DFT results

Task: estimate the DFT (PBEsol) result for Ag2Zn2AlGaSe6 [P1] (-1.5% uniaxial strain along [010]).
Answer: theoretical E$_{gap}$ 0.25 eV

Q: What does SevenNet-0 (machine-learned potential) give for cubic Hf$_{4}$BP$_{3}$ [Pm-3m, no. 221]?
A: The minimum optical phonon frequency ω$_{min}$ at the Γ point (imaginary modes negative) is -39.47 cm^-1.

Q: What does vdW-DF-cx give for triclinic C$_{6}$H$_{8}$N$_{3}$O$_{5}$Re [P-1, no. 2] (under an applied pressure of 6 GPa)?
A: The theoretical direct gap E$_{g}$,dir is 3.092 eV.

Task: estimate the DFT (PBEsol) result for tetragonal CuPd$_{5}$Ti$_{2}$ [I4/mmm, no. 139].
Answer: formation energy per atom -0.54 eV atom⁻¹